Calculated properties

r2SCAN, initial state alone predicts that RbSc3Ta2W2O16 in P2/c (element: O) has an average oxygen 1s XPS binding energy (initial-state estimate) of 526.35 eV and a site-to-site spread (max − min) of O 1s binding energies in the initial-state approximation of 0.52 eV.
r2SCAN, initial state alone gives NbAsO4 in Pnma (element: O) an average oxygen 1s XPS binding energy (initial-state estimate) of 527.77 eV and a site-to-site spread (max − min) of O 1s binding energies in the initial-state approximation of 0.39 eV.
r2SCAN, initial state alone predicts that Na4BaSrO4 in P-3m1 (element: O) has an average oxygen 1s XPS binding energy (initial-state estimate) of 525.59 eV and a site-to-site spread (max − min) of O 1s binding energies in the initial-state approximation of 0.01 eV.